formula	space group	system	observed	method	remark	result
Li2MgAg4Zn	R-3m	-	-	PET-OMAD-S (machine-learned potential)	-	lowest zone-center optical phonon frequency (negative if imaginary) 55.95 1/cm
ordered Hf0.5Ti0.5O2	P21/m	(010) surface, 7.3 Å slab	-	PBE	-	conduction band minimum below the vacuum level 3.93 eV
Y3Al2	P42/mnm	-	-	r²SCAN	-	average DOS within approximately ±0.4 eV of the Fermi level 1.037 states/eV per atom
ordered In0.2Ga0.4Al0.4P	Imm2	-	-	PBE+D3	doubtful: it includes the strain energy of another functional's geometry	formation energy per atom -0.46 eV per atom
ordered Ge0.5Si0.5O2	Cmmm	(010) surface, 9.3 Å slab	-	PBE	-	VBM depth below vacuum 7.53 eV
LaNi2Si2	I4/mmm	(100) surface, 8.2 Å film	-	r²SCAN	doubtful	average DOS within approximately ±0.2 eV of the Fermi level 0.671 states/eV per atom
ordered In0.5Ga0.5AlO3	Cm	-	-	SevenNet-l3i5 (machine-learned potential)	-	formation energy per atom -2.31 eV per atom
LiIn2Ag	P4/mmm	-	-	PET-OMat-S (machine-learned potential)	-	energy relative to the composition-weighted average of LiAg3 and LiIn3 in their Pm-3m forms -32.42 meV atom⁻¹
RhSi	P21/c	(001) surface, 5.1 Å film	-	PBE	-	average DOS within approximately ±0.2 eV of the Fermi level 0.457 states/eV per atom
InSb3Se3TeS2	-	freestanding sheet	-	PBEsol	-	alloy formation energy referenced to the corresponding InSb3Se3Te3 and InSb3Se3S3 sheets 25.49 meV atom⁻¹
zinc-blende GaP	F-43m	(110) surface, 9.6 Å film	electron affinity 3.45 eV (single crystal, (110) face, cleaved surface, approximate preliminary value, photoemission)	PBEsol	-	conduction band minimum below the vacuum level 4.46 eV
ordered W0.5Mo0.5SeS	P3m1	Se-site As (As_Se) (next to 3 W), sublattice concentration 1/8	-	PBE+D3(BJ)	-	substitution energy E_sub 1.46 eV
MgZn2Se3	P3m1	(11-20) surface, 4.1 Å slab	-	r²SCAN	-	conduction band minimum below the vacuum level 3.17 eV
CsCl-type rubidium chloride	-	(110) surface, 16.5 Å slab	bulk RbCl (Fm-3m): band gap 8.29 eV	HSE06@PBE	-	computed bandgap energy 5.57 eV
ordered InAs0.75P0.25	P-43m	neutral P vacancy defect (v_P), supercell size: 32 atoms	-	WC	doubtful	net spin magnetisation per cell 0.000 Bohr magnetons; highest spin magnetic moment among all atomic sites 0.000 Bohr magnetons
tetragonal yttrium(III) phosphate	-	(110) surface, 12.2 Å slab	-	PBEsol	-	conduction band minimum below the vacuum level 2.49 eV
SnSi5Ge5C	Cm	-	-	PBEsol	-	ρ_calc 4.330 g/cm^3; average nearest-neighbor distance ⟨dNN⟩ 2.254 Å; a 12.71 Å; lattice constant b 3.869 Å; c lattice constant 10.93 Å; β (conventional cell) 115.2 degrees
galena (lead monosulfide)	Fm-3m	(001) surface, 15.1 Å slab	PbS (Fm-3m): ionisation energy 5 eV (photoemission threshold)	r²SCAN+rVV10	-	VBM depth below vacuum 4.40 eV
chromium silicon tritelluride	R-3	neutral C in an interstitial position (C_i), 30 atoms per supercell, pure elements as reference	-	PET-OMat-S (machine-learned potential)	doubtful: it includes the strain energy of another functional's geometry	energy of formation 2.82 eV
Ge4S2SeTe	Pm	-	-	HSE06@PBE	-	computed bandgap energy 0.95 eV
ordered Mo0.5W0.5O2	P-6m2	-	-	PBE+D3(BJ)	-	computed bandgap energy 0.44 eV
Cu3Se2	P-421m	-	a = 6.406, c = 4.279 Å (Cu3Se2 type, tP10), density 6.604 g/cm³ (umangite, tetragonal, 298 K, natural mineral)	PBEsol	-	a 6.235 Å; c lattice constant 4.336 Å; ρ_calc 6.868 g/cm^3; average nearest-neighbor distance ⟨dNN⟩ 2.420 Å; shortest interatomic distance 2.399 Å
MoSSe	P-6m2	neutral S vacancy, 24-atom cell	-	r²SCAN+rVV10	-	mean outward displacement of first-shell atoms from the defect site -0.018 Å; maximum atomic displacement in the host lattice 0.060 Å
RbKSn2O3	R-3m	-	-	PBE+D3(BJ)	-	formation energy per atom -1.50 eV per atom
ZrTi2N3	Immm	(001) surface, 18.4 Å slab	-	LDA	doubtful: it includes the strain energy of another functional's geometry	E_surf 3.25 J/m²
B2 AlPd	Pm-3m	-	-	PBEsol	-	average DOS within approximately ±0.4 eV of the Fermi level 0.309 states/eV per atom
Heusler MnCo2Si	-	Si-site Zn (Zn_Si), sublattice concentration 1/8	-	PBEsol	-	a 5.562 Å; average bond length at the dopant site (8 nearest neighbors) 2.467 Å; lattice volume change on a per-atom basis 0.128 %
sodium aluminum iodide	Pnma	neutral I vacancy defect (v_I) (site 1 of 3), supercell size: 24 atoms	-	PBEsol	-	net spin magnetisation per cell 1.005 Bohr magnetons; highest spin magnetic moment among all atomic sites 0.178 Bohr magnetons
ordered CaHf0.5Zr0.5Te3	P21/c	-	-	PET-MAD-S 1.6 (machine-learned potential)	-	atomic volume 31.1 Å^3/atom
diiron arsenide	P4/nmm	Fe-site Zn (Zn_Fe) (12-fold site), sublattice concentration 1/16	-	PBEsol	-	substitution energy E_sub 1.11 eV
TiGeO4	Pmn21	(100) surface, 5.8 Å slab	-	PBEsol	-	VBM depth below vacuum 7.97 eV
ordered In0.5Al0.5YN2	P3m1	(11-20) surface, 5.4 Å slab	-	HSE06@PBE	-	VBM depth below vacuum 4.59 eV